crystal; case; method; remark; orders of magnitude by which uptake on Mo(110) is faster than on SiO2 at 150 °C; orders of magnitude by which uptake on Mo(110) is faster than on SiO2 at 250 °C
clean Mo(110) compared with amorphous SiO2 with an OH density of 4.1 nm⁻²; "initial uptake of trimethylgallium after the inhibitor aniline (100 Pa; a layer with a one-molecule gap in each cell wherever it stays), precursor partial pressure 10 Pa"; transition-state theory on rev-vdW-DF2//r2SCAN+rVV10 (no better than guessing on published processes); "this method missed its lab check on sticking probabilities; first steps on ideal surfaces, not a film's selectivity; one patch of a glass that a learned potential made; the slab has a lower form; this approach missed its lab check on selectivity; uptake on Mo(110) may be too high"; 1.4; 2.1